First-principles data

Compound, Theory, Remark, D(0 K) [eV]
gas-phase dissociation CCl3I⁺ (in loosely held pieces) → CCl3 + I⁺, ωB97M-V//ωB97X-D3(BJ), not checked against measurements, 2.59
the gas-phase dissociation MoO2Cl(OEt)⁻ → MoO2Cl + OEt⁻, ωB97M-V//ωB97X-D3(BJ), not checked against measurements, 4.59
gas-phase dissociation Si(NEtMe)(OMe)3⁺ → Si(OMe)3⁺ + NEtMe, ωB97M-V//ωB97X-D3(BJ), not checked against measurements, 2.78
gas-phase dissociation InEt3⁺ → InEt2 + C2H5⁺, ωB97M-V//ωB97X-D3(BJ), not checked against measurements, 3.03